DFT results

When tellurium dibromide in P1 is calculated with r²SCAN+rVV10 shifted to the HSE06 gap, the direct contribution to the absorption coefficient at 589 nm is 9.6 per μm. We ran r²SCAN shifted to the HSE06 gap on Li3Np2TiS6 in C2/m and found that its direct contribution to the absorption coefficient at 589 nm is 13 per μm. When Au3PoO6 in C2/m is calculated with r²SCAN shifted to the HSE06 gap, the direct contribution to the absorption coefficient at 589 nm is 29 per μm. When Li4RhIrO6 in C2 is calculated with r²SCAN shifted to the HSE06 gap, the direct contribution to the absorption coefficient at 589 nm is 44 per μm. We ran r²SCAN shifted to the HSE06 gap on K2Ag2TeO6 in C2/m and found that its direct contribution to the absorption coefficient at 589 nm is 29 per μm. We ran r²SCAN+rVV10 shifted to the HSE06 gap on Sc2GeI2 in R-3m and found that its direct contribution to the absorption coefficient at 589 nm is 30 per μm. We ran r²SCAN+rVV10 shifted to the HSE06 gap on Pb2IrBr8 in P-1 and found that its direct contribution to the absorption coefficient at 589 nm is 5.5 per μm. When CaPuIrO6 in P-31c is calculated with r²SCAN shifted to the HSE06 gap, the direct contribution to the absorption coefficient at 589 nm is 19 per μm. When TaTe2Cl6 in P-1 is calculated with r²SCAN+rVV10 shifted to the HSE06 gap, the direct contribution to the absorption coefficient at 589 nm is 16 per μm. When AuCrO4 in P21/m is calculated with r²SCAN+U shifted to the HSE06 gap, the direct contribution to the absorption coefficient at 589 nm is 19 per μm. We ran r²SCAN+rVV10 shifted to the HSE06 gap on CsTiPo2 in C2/c and found that its direct contribution to the absorption coefficient at 589 nm is 6.8 per μm. We ran r²SCAN+U shifted to the HSE06 gap on NiTiAsO6 in P-31c and found that its direct contribution to the absorption coefficient at 589 nm is 27 per μm. When Tl3AgI5 in P-62c is calculated with r²SCAN+rVV10 shifted to the HSE06 gap, the direct contribution to the absorption coefficient at 589 nm is 26 per μm. When europium perchlorate in P63/m is calculated with r²SCAN shifted to the HSE06 gap, the direct contribution to the absorption coefficient at 589 nm is 3.9 per μm. When SrAlRuO6 in P312 is calculated with r²SCAN shifted to the HSE06 gap, the direct contribution to the absorption coefficient at 589 nm is 7.7 per μm. We ran r²SCAN+rVV10 shifted to the HSE06 gap on C18H10Cl2O2S2 in P-1 and found that its direct contribution to the absorption coefficient at 589 nm is 20 per μm.